ThRh2 (P63/mmc) was studied in r2SCAN, where its electrons per atom (filled shells, Th 6d) equals 2.6, its band centre from the Fermi level (filled shells, Th 6d) equals -3.30 eV, its electrons per atom (filled shells, Th 5f) equals 0.7, its band centre from the Fermi level (filled shells, Th 5f) equals -2.52 eV, its electrons per atom (filled shells, Rh 4d) equals 8.3 and its band centre from the Fermi level (filled shells, Rh 4d) equals -2.63 eV.
GaTi2V2S8 (Imm2) was studied in r2SCAN, where its electrons per atom (filled shells, Ga 4s) equals 1.0, its band centre from the Fermi level (filled shells, Ga 4s) equals -8.65 eV, its electrons per atom (filled shells, Ga 4p) equals 1.6, its electrons per atom (filled shells, Ti 3d) equals 2.6, its band centre from the Fermi level (filled shells, Ti 3d) equals -3.29 eV and its electrons per atom (filled shells, V 3d) equals 3.7.
Within r2SCAN, LaCu2Al4Si (Pmm2) is found to have an electrons per atom (filled shells, La 5d) of 2.4, a band centre from the Fermi level (filled shells, La 5d) of -2.53 eV, an electrons per atom (filled shells, La 4f) of 0.2, a band centre from the Fermi level (filled shells, La 4f) of -1.72 eV, an electrons per atom (filled shells, Cu 3d) of 9.7 and a band centre from the Fermi level (filled shells, Cu 3d) of -4.09 eV.
NaMn2H2Si3BO11 (P-1) was studied in r2SCAN+U, where its electrons per atom (filled shells, Mn 3d) equals 5.2, its band centre from the valence band top (filled shells, Mn 3d) equals -2.36 eV, its electrons per atom (filled shells, H 1s) equals 0.3, its band centre from the valence band top (filled shells, H 1s) equals -7.54 eV, its electrons per atom (filled shells, Si 3p) equals 0.9 and its band centre from the valence band top (filled shells, Si 3p) equals -6.09 eV.
ScIr2Si4 (Pnma) was studied in r2SCAN, where its electrons per atom (filled shells, Sc 3d) equals 2.0, its band centre from the Fermi level (filled shells, Sc 3d) equals -2.84 eV, its electrons per atom (filled shells, Ir 5d) equals 8.1, its band centre from the Fermi level (filled shells, Ir 5d) equals -4.18 eV, its electrons per atom (filled shells, Si 3p) equals 2.7 and its band centre from the Fermi level (filled shells, Si 3p) equals -4.67 eV.
Within r2SCAN, ZrTiIr2 (Cmcm) is found to have an electrons per atom (filled shells, Zr 4d) of 3.0, a band centre from the Fermi level (filled shells, Zr 4d) of -2.93 eV, an electrons per atom (filled shells, Ti 3d) of 2.8, a band centre from the Fermi level (filled shells, Ti 3d) of -3.33 eV, an electrons per atom (filled shells, Ir 5d) of 8.0 and a band centre from the Fermi level (filled shells, Ir 5d) of -3.58 eV.
Sr2Pt2GaSn3 (Cm) was studied in r2SCAN, where its electrons per atom (filled shells, Pt 5d) equals 9.1, its band centre from the Fermi level (filled shells, Pt 5d) equals -3.64 eV, its electrons per atom (filled shells, Ga 4s) equals 1.4, its band centre from the Fermi level (filled shells, Ga 4s) equals -6.25 eV, its electrons per atom (filled shells, Ga 4p) equals 2.4 and its band centre from the Fermi level (filled shells, Ga 4p) equals -3.00 eV.
HfPd6Pt5 (Immm) was studied in r2SCAN, where its electrons per atom (filled shells, Hf 5d) equals 2.7, its band centre from the Fermi level (filled shells, Hf 5d) equals -3.46 eV, its electrons per atom (filled shells, Pd 4d) equals 9.3, its band centre from the Fermi level (filled shells, Pd 4d) equals -2.85 eV, its electrons per atom (filled shells, Pt 5d) equals 9.0 and its band centre from the Fermi level (filled shells, Pt 5d) equals -3.05 eV.